First-principles data

We ran r²SCAN on hexagonal HgZrS2 (space group P63/mmc) (no spin) and found that its theoretical density is 5.69 g/cm3 and its E_coh per atom is 4.33 eV per atom.
We ran r²SCAN on L21 LuCu2In and found that its formation energy per atom is -0.35 eV per atom.